r²SCAN predicts that Sn6CuCo3 (P3m1) has a near-Fermi-level density of states (DOS, window half-width ≈ 0.4 eV) of 0.547 states/eV per atom and a ΔE_mix vs. P63/mmc Cu2Sn3 and P63/mmc Co2Sn3 of -19.86 meV/atom. GGA-PBEsol predicts that the (110) surface of GaCuHfSc (F-43m) (d_slab = 6.9 Å) has a workfunction of 4.04 eV. GGA-PBEsol gives Sn substituting for Al (next to 7 Ag and 5 Al) in Ag5Al7 (P2/m) (1 in 14) a ΔE_sub of 0.43 eV. GGA-PBEsol predicts that the (11-20) surface of BiKSTe (R3m) (d_slab = 4.3 Å) has an IP of 4.51 eV. GGA-PBEsol predicts that a magnesium-on-phosphorus substitution (site 2 of 5) in BeP2 (C2/c) (1-in-32 replacement) (remark: doubtful) has a M_tot per cell of 0.333 Bohr magnetons and a highest spin moment of any atom of 0.020 Bohr magnetons. PET-OMAD-S (machine-learned potential) predicts that the (0001) surface of HfGe2 (P6222) (11.6 Å film) has a surface formation energy of 1.63 J/m^2. HSE gives AuNbTa4 (Amm2) a cell volume per atom of 17.7 Å^3/atom. TASK predicts that Ag2SbAlS4 (P1) has a theoretical maximum gap around the Fermi energy of 1.619 eV and a theoretical energy separation between the highest filled and lowest empty states of 1.619 eV. HSE gives a neutral Ta vacancy (9-fold site) in T2-Ta5B2Si (I4/mcm) (32-atom cell) a near-Fermi-level density of states (DOS, window half-width ≈ 0.4 eV) of 0.272 states/eV per atom. GGA-PBEsol predicts that a neutral Ca vacancy in CaAlB3O7 (Cmme) (48-atom cell) has a M_tot per cell of 2 Bohr magnetons and a highest spin moment of any atom of 0.151 Bohr magnetons. HSE gives the (100) surface of GaPt2YGe (P4/nmm) (d_slab = 4.1 Å) a workfunction of 3.78 eV. PET-OMat-S (machine-learned potential) gives neutral silver on the rubidium site in AgScRb2F6 (Fm-3m) (30-atom cell, chemical potentials of the pure elements) (remark: doubtful: the cell's symmetry or starting geometry may have kept it from a lower structure) an E_f of 4.57 eV.